Calculated properties

Crystal, Space group, Theory, Result
CsAlCl4, I4_1/a, r²SCAN+rVV10, density 2.57 g/cm³; energy above competing phases 28 meV/atom; cohesive energy 3.74 eV/atom
double perovskite Ba2NiMoO6, Fm-3m, r²SCAN+U, density 6.64 g/cm³